With HSE06 hybrid DFT, we obtain for a (100)-oriented ordered GaAs0.875P0.125 surface (#216) (terminated by a half layer of Ga, with As3P beneath, from the bulk band edges) an E_vac − E_CBM of 3.48 eV. With r²SCAN+rVV10 with HSE06 band edges, we obtain for the S_Cd defect in ordered Hg0.75Cd0.25S (#121) (in the growth environment that most promotes this defect) (remark: further charges may be stable) a formation energy at the VBM for charge state +4 of 0.99 eV, a formation energy at the VBM for charge state +3 of 0.77 eV, a formation energy at the VBM for charge state +2 of 0.75 eV, a formation energy at the VBM for charge state +1 of 0.95 eV and a formation energy at the VBM for charge state 0 of 1.57 eV. With r2SCAN meta-GGA, we obtain for the (103) surface of Mg2Rh (I4/mmm) (ending in Mg over Rh) a surface energy γ of 1.20 J/m². With r²SCAN+rVV10 with HSE06 band edges, we obtain for the H_i defect in 2H-tungsten diselenide (#194) an unpaired electron number in the q = +1 state of 0.00, an unpaired electron number in the q = 0 state of 1 and an unpaired electron number in the q = -1 state of 0.00. With r²SCAN with HSE06 band edges, we obtain for the Ta_i defect in trirutile zinc tantalate (remark: further charges may be stable) an unpaired electron number in the q = +5 state of 0.00 and an unpaired electron number in the q = +4 state of 1. Calculations on a (011)-oriented ordered Sn0.25Ge0.75O2 surface (#71) (terminated by 2 O, with SnGe beneath, from the bulk band edges) with HSE06 hybrid DFT yield an E_vac − E_CBM of 5.99 eV. With HSE06 hybrid DFT, we obtain for a (11-1)-oriented ordered BeSnAs0.5P1.5 surface (#5) (As-terminated, with BeSn beneath, from the bulk band edges) an E_vac − E_CBM of 3.87 eV. With r2SCAN meta-GGA, we obtain for a (100)-oriented SrPtIn6 surface (#123) (terminated by a half layer of In, with SrPtIn2 beneath) a workfunction of 4.11 eV.